single gas-phase pair of neutral K and Ge atoms, lowest electronic state found, head-on collision, by centre-of-mass energy by scalar-relativistic LDA (remark: not checked against measurements) → distance of closest approach at 1 eV 2.071 Å, distance of closest approach at 3 eV 1.871 Å, distance of closest approach at 10 eV 1.574 Å, distance of closest approach at 30 eV 1.299 Å, distance of closest approach at 100 eV 1.005 Å, distance of closest approach at 300 eV 0.742 Å
single gas-phase pair of neutral N and Tl atoms, lowest electronic state found, head-on collision, by centre-of-mass energy by scalar-relativistic MP2 (remark: not checked against measurements) → distance of closest approach at 300 eV 0.693 Å, distance of closest approach at 1000 eV 0.4833 Å, distance of closest approach at 3000 eV 0.3229 Å
an isolated pair of neutral O and As atoms, lowest electronic state found, head-on collision, by centre-of-mass energy by scalar-relativistic Hartree-Fock (remark: not checked against measurements) → distance of closest approach at 1000 eV 0.4044 Å, distance of closest approach at 3000 eV 0.2595 Å
single gas-phase pair of neutral F and Rb atoms, lowest electronic state found, head-on collision, by centre-of-mass energy by scalar-relativistic LDA (remark: not checked against measurements) → distance of closest approach at 1000 eV 0.4387 Å, distance of closest approach at 3000 eV 0.2866 Å
single gas-phase pair of neutral P and Mn atoms, lowest electronic state found, head-on collision, by centre-of-mass energy by scalar-relativistic PBE0 (remark: not checked against measurements) → distance of closest approach at 1000 eV 0.457 Å, distance of closest approach at 3000 eV 0.3014 Å
single gas-phase pair of neutral He and Ge atoms, lowest electronic state found, head-on collision, by centre-of-mass energy by scalar-relativistic CCSD(T) (remark: not checked against measurements) → distance of closest approach at 1 eV 1.639 Å, distance of closest approach at 3 eV 1.339 Å, distance of closest approach at 10 eV 1.053 Å, distance of closest approach at 30 eV 0.820 Å, distance of closest approach at 100 eV 0.580 Å, distance of closest approach at 300 eV 0.3809 Å
single gas-phase pair of neutral K and Zr atoms, lowest electronic state found, head-on collision, by centre-of-mass energy by scalar-relativistic CCSD(T) (remark: not checked against measurements) → distance of closest approach at 1 eV 2.346 Å, distance of closest approach at 3 eV 2.039 Å, distance of closest approach at 10 eV 1.708 Å, distance of closest approach at 30 eV 1.404 Å, distance of closest approach at 100 eV 1.077 Å, distance of closest approach at 300 eV 0.815 Å
single gas-phase pair of neutral Ag and Au atoms, lowest electronic state found, head-on collision, by centre-of-mass energy by scalar-relativistic LDA (remark: not checked against measurements) → distance of closest approach at 1000 eV 0.747 Å, distance of closest approach at 3000 eV 0.551 Å
single gas-phase pair of neutral Li and Tl atoms, lowest electronic state found, head-on collision, by centre-of-mass energy by scalar-relativistic MP2 (remark: not checked against measurements; lacks spin-orbit coupling, which matters here) → distance of closest approach at 1 eV 1.951 Å, distance of closest approach at 3 eV 1.692 Å, distance of closest approach at 10 eV 1.369 Å, distance of closest approach at 30 eV 1.079 Å, distance of closest approach at 100 eV 0.795 Å
single gas-phase pair of neutral H and Au atoms, lowest electronic state found, head-on collision, by centre-of-mass energy by scalar-relativistic PBE0 (remark: not checked against measurements) → distance of closest approach at 1000 eV 0.2261 Å, distance of closest approach at 3000 eV 0.1319 Å
single gas-phase pair of neutral Na and In atoms, lowest electronic state found, head-on collision, by centre-of-mass energy by scalar-relativistic MP2 (remark: not checked against measurements) → distance of closest approach at 1000 eV 0.508 Å, distance of closest approach at 3000 eV 0.3382 Å
single gas-phase pair of neutral P and Re atoms, lowest electronic state found, head-on collision, by centre-of-mass energy by scalar-relativistic ωB97M-V (remark: not checked against measurements) → distance of closest approach at 1000 eV 0.574 Å, distance of closest approach at 3000 eV 0.4043 Å
single gas-phase pair of neutral Na and Ba atoms, lowest electronic state found, head-on collision, by centre-of-mass energy by scalar-relativistic MP2 (remark: not checked against measurements) → distance of closest approach at 3000 eV 0.3521 Å
single gas-phase pair of neutral Ga and Br atoms, lowest electronic state found, head-on collision, by centre-of-mass energy by scalar-relativistic MP2 (remark: not checked against measurements) → distance of closest approach at 1000 eV 0.596 Å, distance of closest approach at 3000 eV 0.4143 Å
single gas-phase pair of neutral P and Pd atoms, lowest electronic state found, head-on collision, by centre-of-mass energy by scalar-relativistic CCSD(T) (remark: not checked against measurements) → distance of closest approach at 1000 eV 0.541 Å, distance of closest approach at 3000 eV 0.3698 Å
single gas-phase pair of neutral Sr and Te atoms, lowest electronic state found, head-on collision, by centre-of-mass energy by scalar-relativistic Hartree-Fock (remark: not checked against measurements) → distance of closest approach at 1 eV 2.337 Å, distance of closest approach at 3 eV 2.195 Å, distance of closest approach at 10 eV 1.932 Å, distance of closest approach at 30 eV 1.613 Å, distance of closest approach at 100 eV 1.258 Å, distance of closest approach at 300 eV 0.960 Å